Simulation summary

Task: estimate the TASK result for missing O atom near the interface of an Al$_{2}$O$_{3}$ film on Si(001) (interface 2 between the lower (001) face of Si and amorphous Al$_{2}$O$_{3}$, 5.3 Å into the Al$_{2}$O$_{3}$, 3 Al nearest neighbours) (remark: one site in one model; a metastable level in HSE06; the same calculation in HSE06 missed its lab check).
Answer: transition level above valence band of Si (+1/0) 0.02 eV

Task: estimate the HSE06 result for a vacancy–hydrogen defect pair ($\mathrm{V_{Al}}$–$\mathrm{H_{i}}$) in theta-Al$_{2}$O$_{3}$ (C2/m) (charge 0, spin 1, on the Al site with 4 O at a mean 1.77 Å, about C1 symmetry, nucleus: Al with 4 O at 1.75 to 1.80 Å, 3.4 Å from the atom with the most spin) (remark: the isotropic part lacks core polarization).
Answer: principal ²⁷Al hyperfine value (smallest in size) -7.32 MHz, principal ²⁷Al hyperfine value (middle in size) -7.95 MHz and principal ²⁷Al hyperfine value (largest in size) -8.61 MHz

Task: estimate the harmonic transition-state theory on optB88-vdW//rev-vdW-DF2 result for the reaction Ti(N(CH3)2)4* → Ti(CH3NCH2)(N(CH3)2)3* + H* on Si/Ti-terminated Ti5Si3(0001) (remark: the same calculation in rev-vdW-DF2 missed its lab check on barriers; the program warned about an electronic state).
Answer: log10 of the forward rate constant in s⁻¹ (200 °C) 6.3, log10 of the forward rate constant in s⁻¹ (300 °C) 7.3, log10 of the forward rate constant in s⁻¹ (400 °C) 8.0, log10 of the backward rate constant in s⁻¹ (300 °C, per site at unit coverages) -2.5 and log10 of the reaction probability per collision from the gas (300 °C) 0.0

Task: estimate the harmonic transition-state theory on rev-vdW-DF2 result for the reaction N2H4* → 2 NH2* on Ru(0001) precovered with 1.9 (MeCp) per nm² (supercell area of 1.59 nm²) (remark: this method missed its lab check on clean surfaces' barriers; any barrier to entering the layer is left out).
Answer: log10 of the reaction probability per collision from the gas (300 °C, if the layer doesn't block it) 0.0